Simulation summary

Q: What does HSE06 give for interstitial Cu in C (space group Fd-3m) (in the lowest form on its migration path) (remark: a rival form or path lies close; the same calculation in r2SCAN missed its lab check)?
A: The lowest eigenvalue of the elastic dipole tensor in charge state 0 (positive for lattice expansion) is 21.6 eV, the intermediate eigenvalue of the elastic dipole tensor in charge state 0 (positive for lattice expansion) is 27.0 eV and the largest principal value of the elastic dipole tensor in charge state 0 (positive for lattice expansion) is 95.5 eV.

Q: What does PBEsol give for the Re–vacancy pair (ReRu–VRu) in hexagonal close-packed ruthenium metal (at the lowest point of the migration energy curve) (remark: a rival form or path lies close; this method missed its lab check)?
A: The lowest principal value of the force dipole tensor (positive when it dilates the crystal) is -6.6 eV, the second-largest principal component of the elastic dipole tensor (positive if the defect expands the lattice) is -6.2 eV and the largest principal value of the elastic dipole tensor (positive for lattice expansion) is -6.1 eV.